A 2D form of orthorhombic copper metagermanate (1 ML) was studied in r2SCAN+D3(BJ) (remark: not the ground state), where its ionization energy equals 6.85 eV.
Na incorporated on the Ag sublattice in cubic Pd2AgTe4 in #227 (1/8 substitution) was studied in r2SCAN+SOC, where its density of states within about 0.4 eV of the Fermi level equals 0.573 states/eV per atom.
monoclinic Ba2SrReO6 in #12 was studied in PBEsol, where its volume equals 15.4 Å³/atom.
Pb substituting for Ag in Mg2AgInSe4 in Cm (1 in 4) was studied in PET-MAD-S 1.6+D3(BJ) (machine-learned potential), where its substitution energy equals 0.45 eV.
A (110)-oriented surface of orthorhombic CaLa2Pd in #62 (9.0 Å slab) was studied in r2SCAN-L, where its density of states within about 0.2 eV of the Fermi level equals 1.303 states/eV per atom.
Within rev-vdW-DF2, a sheet of WMo4S5Se5 in Cm (1 layer) (remark: doubtful) is found to have an electron affinity of 4.20 eV.
A neutral Sn vacancy (site 2 of 6) in Sn3Ge2 in Cm (30-atom cell, Ge-rich) was studied in mBEEF (remark: doubtful: it includes the strain energy of another functional's geometry), where its formation energy equals 2.24 eV.
Within HSE06, a neutral vacant Sb site (next to 1 Ga and 3 In) in orthorhombic In3GaSb4 in #25 (32-atom simulation cell, with respect to the elemental phases) (remark: doubtful: it includes the strain energy of another functional's geometry) is found to have a formation energy of 2.91 eV.